Calculated properties

r2SCAN+rVV10 gives a-Te-As (33 at.% As, balance Te) (remark: a learned potential made the glass; this method failed its lab check; its conductivities tend to be low) a Allen-Feldman thermal conductivity at 300 K of 0.137 W/(m K) and a thermal diffusivity at 300 K of 0.115 mm²/s.

HSE06 predicts that Zn on Al's site in amorphous Al2O3 (mean over sites) (remark: this method missed its lab check; a learned potential made the glass) has a vertical level above valence band (charge 0 to -1) of 2.51 eV and a vertical level below conduction band (charge 0 to -1) of 3.00 eV.

r2SCAN with HSE06's shift gives a-SiAlCaON (22 at.% Si, 13.3 at.% Al, 2.7 at.% Ca, 53.4 at.% O and 8.7 at.% N) (remark: a learned potential made the glass) a calculated Tauc gap of 6.189 eV and a refractive index at 633 nm of 1.607.

r2SCAN+rVV10 gives amorphous B53C26H16Si5 at 2.004 g/cm³ (remark: a learned potential made the glass) a harmonic heat capacity (500 K) of 1.64 J/(g K) and a harmonic heat capacity (600 K) of 1.79 J/(g K).

r2SCAN with HSE06's shift predicts that a-Te-Ge-S (34 at.% Ge and 9 at.% S, balance Te) (remark: a learned potential made the glass) has a refractive index at 1550 nm of 4.180.

HSE06 predicts that an As_O center in a-ZrO2 (remark: this method missed its lab check; a learned potential made the glass; only 3 of 6 sites gave a value) has a standard deviation over sites of the vertical level above valence band (charge +1 to 0) of 0.07 eV.

r2SCAN+rVV10 predicts that a-B-N (35 at.% N, balance B, density 2.547 g/cm³) (remark: a learned potential made the glass) has a Young's modulus of 325.323 GPa, a mean coordination of 3.948, a mean bond length of 1.604 Å, a formation energy of -0.542 eV/atom and a pressure of 1.941 GPa.

r2SCAN+rVV10 predicts that amorphous niobium aluminum oxide (Nb0.95Al0.05O2.45) (remark: a learned potential made the glass) has a mean coordination of the cations of 5.379, a mean bond length of 1.942 Å and a formation energy of -2.850 eV/atom.

HSE06 gives a Ti_Hf center in a-La2Hf2O7 (site-to-site average) (remark: this method missed its lab check; a learned potential made the glass; only 1 of 6 sites gave a value) a vertical level above valence band (charge 0 to +1) of -0.25 eV and a vertical level below conduction band (charge 0 to +1) of 5.61 eV.

r2SCAN+rVV10 predicts that a-Se-Ge-Te (33 at.% Ge and 16 at.% Te, balance Se) (remark: a learned potential made the glass) has a harmonic heat capacity (100 K) of 0.204 J/(g K), a harmonic heat capacity (150 K) of 0.243 J/(g K), a harmonic heat capacity (200 K) of 0.263 J/(g K), a harmonic heat capacity (250 K) of 0.273 J/(g K), a harmonic heat capacity (300 K) of 0.279 J/(g K) and a harmonic heat capacity (400 K) of 0.286 J/(g K).

r2SCAN predicts that amorphous Ge47Se40Te13 (remark: a learned potential made the glass) has a static dielectric constant of 23.054.

a learned potential predicts that a-SiAlTaON (25.5 at.% Si, 6.3 at.% Al, 5.2 at.% Ta, 42.2 at.% O and 20.8 at.% N) has a density of 3.511 g/cm³, a number density of 75.775 atoms/nm³ and a mean coordination of the cations of 4.169.

r2SCAN+rVV10 gives a-ITZO (Zn:Sn:In = 63:26:11) (remark: a learned potential made the glass; this method failed its lab check; its conductivities tend to be low) a Allen-Feldman thermal conductivity (600 K) of 0.890 W/(m K).

r2SCAN gives Co-Fe-B-Zr metallic glass (23 at.% Fe, 6 at.% B and 6 at.% Zr, balance Co) (remark: a learned potential made the glass) a harmonic heat capacity (500 K) of 0.420 J/(g K) and a harmonic heat capacity (600 K) of 0.424 J/(g K).

r2SCAN with HSE06's shift gives amorphous zinc indium aluminum oxide (Zn0.75In0.16Al0.09O1.125) (remark: a learned potential made the glass) a refractive index at 633 nm of 2.042.

a learned potential gives amorphous Si16Ga13Te56.1Se14.9 a density of 4.610 g/cm³, a number density of 28.646 atoms/nm³ and a mean coordination of 2.680.